First-principles data

MACE-MPA-0+D3(BJ) (machine-learned potential) predicts that a neutral vacant N site (Va$_{N}$) (site 4 of 4) in GeN$_{4}$Si$_{2}$ (P2$_{1}$/m) (28 atoms per supercell, pure elements as reference) has a ΔE$_{f}$ of 4.89 eV.

GGA-PBEsol gives GaNbSi$_{2}$(001) (P2$_{1}$) (5.0 Å thick) (remark: doubtful) a DOS within ~0.2 eV of E$_{F}$ of 0.400 states/eV per atom.

MACE-MPA-0+D3(BJ) (machine-learned potential) gives a neutral vacant Al site (Va$_{Al}$) in AlInO$_{3}$ (P6$_{3}$/mmc) (30 atoms per supercell, pure elements as reference) a ΔE$_{f}$ of 11.66 eV.

rev-vdW-DF2 gives ordered Sn$_{0.5}$Ge$_{0.5}$(110) (F$\bar{4}$3m) (H-terminated 4.4 Å slab) a calculated energy gap of 1.32 eV.

GGA-PBEsol predicts that AgAuLi$_{2}$O$_{2}$ (Fmmm) (remark: doubtful) has a hole eff. mass (directional harmonic avg.) of 3.734 mₑ.

LDA predicts that a two-dimensional structure of ordered Sn$_{0.5}$Ge$_{0.5}$S$_{0.5}$Se$_{0.5}$ (Pmc2$_{1}$) (2 layers thick) (remark: doubtful) has an IP of 5.11 eV.

r²SCAN predicts that Al$_{2}$AsN (P4/mmm) (remark: doubtful) has a DOS within ~0.4 eV of E$_{F}$ of 0.113 states/eV per atom.

PET-OMat-S (machine-learned potential) gives Ge$_{4}$Si$_{2}$Ta$_{3}$(001) (C2) (6.7 Å thick) a γ$_{surf}$ of 1.76 J/m2.

r²SCAN gives SnGe3 (P-4m2) a volume of 25.8 A^3/atom.

vdW-DF-C09 predicts that a two-dimensional structure of ordered AgBr$_{0.25}$Cl$_{0.25}$I$_{0.5}$ (I4mm) (2 layers thick) has a calculated energy gap of 1.38 eV.

GGA-PBEsol predicts that substitutional Co on the Ru site (Co$_{Ru}$) in Ru$_{2}$Th (I4$_{1}$/amd) ((001)-oriented, in-plane biaxial strain of +1%, 1 of 16 sites doped) has a substitution energy E$_{sub}$ of 0.03 eV.

LDA predicts that a neutral Al antisite on the Co site (Al$_{Co}$) in Al$_{2}$Co (P$\bar{3}$m1) (periodic cell with 27 atoms) has a DOS within ~0.4 eV of E$_{F}$ of 0.639 states/eV per atom, a net spin magnetisation per cell of 0.001 μB and a maximum local spin moment of 0.002 μB.